Sc2CrCu9 [P4/mmm] | PBEsol+DMFT | largest lasting magnetic moment of any d shell in the paramagnetic regime 4.221 μ_B | highest instantaneous on-site magnetic moment of the d electrons 4.316 μ_B
tetragonal Nb1 Se4 Y1 [I41/a], at 2 gigapascals | PBEsol+DMFT | largest lasting magnetic moment of any d shell in the paramagnetic regime 0.000 μ_B | highest instantaneous on-site magnetic moment of the d electrons 1.666 μ_B
tetragonal B1 Co2 [I4/mcm], at 7.5 gigapascals | PBEsol+DMFT | largest lasting magnetic moment of any d shell in the paramagnetic regime 0.435 μ_B | highest instantaneous on-site magnetic moment of the d electrons 1.482 μ_B | quasiparticle mass renormalisation 1.736
Mn2CoGe [F-43m] | PBEsol+DMFT | largest lasting magnetic moment of any d shell in the paramagnetic regime 3.329 μ_B | highest instantaneous on-site magnetic moment of the d electrons 3.532 μ_B
orthorhombic Co7 Ge1 [Pmm2] | PBEsol+DMFT | largest lasting magnetic moment of any d shell in the paramagnetic regime 0.668 μ_B | highest instantaneous on-site magnetic moment of the d electrons 1.600 μ_B | quasiparticle mass renormalisation 1.946
trigonal Ge2 Pb2 Ti1 V3 [P3m1] | PBEsol+DMFT | largest lasting magnetic moment of any d shell in the paramagnetic regime 0.804 μ_B | highest instantaneous on-site magnetic moment of the d electrons 2.158 μ_B | quasiparticle mass renormalisation 1.641
cubic Co2 Ta1 [Fd-3m], -1.5% biaxial strain parallel to (001) | PBEsol+DMFT | largest lasting magnetic moment of any d shell in the paramagnetic regime 0.217 μ_B | highest instantaneous on-site magnetic moment of the d electrons 1.471 μ_B | quasiparticle mass renormalisation 1.351
orthorhombic Hf1 N2 V2 [Immm] | PBEsol+DMFT | largest lasting magnetic moment of any d shell in the paramagnetic regime 0.239 μ_B | highest instantaneous on-site magnetic moment of the d electrons 1.794 μ_B | quasiparticle mass renormalisation 1.316
tetragonal Mn1 Pb3 Ru4 [I4/mmm], +1.6% biaxial strain parallel to (001) | PBEsol+DMFT | largest lasting magnetic moment of any d shell in the paramagnetic regime 3.895 μ_B | highest instantaneous on-site magnetic moment of the d electrons 4.011 μ_B
Cs3RhCl6 [R-3] | PBEsol+DMFT | largest lasting magnetic moment of any d shell in the paramagnetic regime 0.058 μ_B | highest instantaneous on-site magnetic moment of the d electrons 1.081 μ_B
tetragonal Cr1 Cu1 Ga2 Ir2 Zr2 [P-4m2] | PBEsol+DMFT | largest lasting magnetic moment of any d shell in the paramagnetic regime 2.180 μ_B | highest instantaneous on-site magnetic moment of the d electrons 2.788 μ_B
hexagonal B2 Mn1 [P6/mmm] | PBEsol+DMFT | largest lasting magnetic moment of any d shell in the paramagnetic regime 1.549 μ_B | highest instantaneous on-site magnetic moment of the d electrons 2.320 μ_B
monoclinic Co6 Ni1 Pt1 [C2/m] | PBEsol+DMFT | largest lasting magnetic moment of any d shell in the paramagnetic regime 0.906 μ_B | highest instantaneous on-site magnetic moment of the d electrons 1.657 μ_B | quasiparticle mass renormalisation 2.360
LaNiSb [P63/mmc] | PBEsol+DMFT | largest lasting magnetic moment of any d shell in the paramagnetic regime 0.051 μ_B | highest instantaneous on-site magnetic moment of the d electrons 0.967 μ_B | quasiparticle mass renormalisation 1.151
monoclinic Mo1 S4 Sn1 [P2/m] | PBEsol+DMFT | largest lasting magnetic moment of any d shell in the paramagnetic regime 0.441 μ_B | highest instantaneous on-site magnetic moment of the d electrons 1.869 μ_B | quasiparticle mass renormalisation 1.254
monoclinic Li1 O3 Ru1 [P21/m] | PBEsol+DMFT | largest lasting magnetic moment of any d shell in the paramagnetic regime 0.607 μ_B | highest instantaneous on-site magnetic moment of the d electrons 1.767 μ_B | quasiparticle mass renormalisation 1.645
ZrTaNi2Ge4 [P4mm] | PBEsol+DMFT | largest lasting magnetic moment of any d shell in the paramagnetic regime 0.147 μ_B | highest instantaneous on-site magnetic moment of the d electrons 1.002 μ_B | quasiparticle mass renormalisation 1.235
Cr3SnN [Pm-3m] | PBEsol+DMFT | largest lasting magnetic moment of any d shell in the paramagnetic regime 1.029 μ_B | highest instantaneous on-site magnetic moment of the d electrons 2.250 μ_B | quasiparticle mass renormalisation 2.307
orthorhombic B4 Mn1 Ta3 [Pmm2] | PBEsol+DMFT | largest lasting magnetic moment of any d shell in the paramagnetic regime 1.781 μ_B | highest instantaneous on-site magnetic moment of the d electrons 2.488 μ_B
SrPd4O8 [R-3m], -3% biaxial strain in the (0001) plane | PBEsol+DMFT | largest lasting magnetic moment of any d shell in the paramagnetic regime 1.516 μ_B | highest instantaneous on-site magnetic moment of the d electrons 1.635 μ_B
rhombohedral Cr1 N4 Ti1 Zr2 [R3m] | PBEsol+DMFT | largest lasting magnetic moment of any d shell in the paramagnetic regime 1.920 μ_B | highest instantaneous on-site magnetic moment of the d electrons 2.456 μ_B
orthorhombic Ca1 Cr1 F5 [Immm] | PBEsol+DMFT | largest lasting magnetic moment of any d shell in the paramagnetic regime 2.930 μ_B | highest instantaneous on-site magnetic moment of the d electrons 3.012 μ_B
Co3Ir3Al5Ge [Cmm2] | PBEsol+DMFT | largest lasting magnetic moment of any d shell in the paramagnetic regime 0.337 μ_B | highest instantaneous on-site magnetic moment of the d electrons 1.352 μ_B | quasiparticle mass renormalisation 1.527
tetragonal Co6 Sb1 Si1 [P4/mmm], uniaxial ε_[001] = -2.25%, ε_⊥ = 0 | PBEsol+DMFT | largest lasting magnetic moment of any d shell in the paramagnetic regime 0.543 μ_B | highest instantaneous on-site magnetic moment of the d electrons 1.505 μ_B | quasiparticle mass renormalisation 1.677